Computed values

Within PBEsol on HSE06 geometries, a pair made of a substitutional beryllium impurity at the silicon site and a substitutional vanadium impurity at the silicon site in 4H-silicon carbide (4H polytype, charge -2, spin 1/2, on the hexagonal site of Si and the quasi-cubic site of Si, about Cs symmetry, nucleus: Si with 4 C at 1.85 to 1.89 Å, 3.15 Å from the atom with the most spin, mean of 2 alike) (remark: the isotropic part lacks core polarization) is found to have an isotropic ²⁹Si hyperfine parameter A_iso of -23.9 MHz and an anisotropic ²⁹Si hyperfine constant b (A∥ = a + 2b) of -1.33 MHz.